[PBEsol ΔSCF on r²SCAN+rVV10 geometries] (0001) face of beta-Si3N4 bearing 6.0 NH2 and 6.0 NH species per square nanometre, surface N atom (bonded to 2 Si, and to Hf of the adsorbate; 1.4 Å below the adsorbate-free surface's top heavy atom) beside the adsorbed product of the step Hf-N-H* + WF6 → Hf-N-WF5* + HF (earlier: HfCl4 binds at N-H and loses Cl as HCl, then NH3 replaces the grafted group's Cl with NH2, releasing HCl (three times)), coverage = 0.67/nm2 (remark: its lab check passed, but had no case like this; the product may have lower forms): N 1s core-electron binding energy (CEBE) from the adsorbate-free substrate's vacuum level on a scale anchored to one measured line = 400.16 eV, XPS chemical shift of N 1s from the substrate component = -0.39 eV
[RPBE ΔSCF on r²SCAN+rVV10 geometries] gaseous tris(dimethylamido)gallium (Ga(NMe2)3), N atom (bonded to 2 C and Ga; one of 3 alike), isolated molecule (remark: its lab check passed, but lacked some of these elements): N 1s core-electron binding energy (CEBE) relative to vacuum after calibration to a single measured line = 403.48 eV, ΔE_B(N 1s) relative to N bound to 3 H in NH3(g) = -2.04 eV
[r²SCAN ΔSCF on r²SCAN+rVV10 geometries] SiO2(101) (α-cristobalite, 4.9 F nm⁻²), N atom (bonded to 2 C and Si, and to Si of the surface) of intact adsorbed SiMe3(NMe2), coverage = 0.61/nm2 (remark: its lab check passed, but had no case like this): N 1s core-electron binding energy (CEBE) from the adsorbate-free substrate's vacuum level on a scale anchored to one measured line = 405.80 eV
[PBEsol ΔSCF on r²SCAN+rVV10 geometries] bare C54-TiSi2(001), N atom (bonded to N, and to Si and Ti of the surface) of intact adsorbed N2O, coverage 0.64 per nm² (remark: its lab check passed, but had no case like this; the thin slab distorts; the surface is metastable, as it has a lower form; at best metastable, as a reacted form is lower): N 1s XPS peak position on a Fermi-referenced binding-energy scale calibrated with one measured line = 397.62 eV
[RPBE ΔSCF on r²SCAN+rVV10 geometries] adsorbate-free Ru (0001) facet, N atom (bonded to N and O, and to Ru of the surface) of intact adsorbed N2O, coverage = 0.99/nm2 (remark: at best metastable, as a reacted form is lower): N 1s XPS peak position on a Fermi-referenced binding-energy scale calibrated with one measured line = 399.11 eV
[r²SCAN ΔSCF on r²SCAN+rVV10 geometries] adsorbate-free Cu (111) facet, N atom (bonded to 2 C and Hf, and to Cu of the surface; one of 3 alike) of intact adsorbed HfCp(NMe2)3, coverage = 0.67/nm2 (remark: its lab check passed, but had no case like this): N 1s XPS peak position on a Fermi-referenced binding-energy scale calibrated with one measured line = 398.55 eV
[HSE06 ΔSCF on r²SCAN+rVV10 geometries] gaseous hydrazine (N2H4), N atom (bonded to 2 H and N; one of 2 alike), isolated molecule: N 1s core-electron binding energy (CEBE) relative to vacuum after calibration to a single measured line = 405.99 eV, ΔE_B(N 1s) relative to N bound to 3 H in NH3(g) = 0.47 eV
[PBEsol ΔSCF on r²SCAN+rVV10 geometries] bare Si(100) in the p(2×2) buckled-dimer reconstruction, N atom (bonded to 2 C and Zr, and to Si of the surface; one of 2 alike) of intact adsorbed Zr(NMe2)4, coverage = 0.85/nm2 (remark: its lab check passed, but had no case like this): N 1s core-electron binding energy (CEBE) from the adsorbate-free substrate's vacuum level on a scale anchored to one measured line = 404.29 eV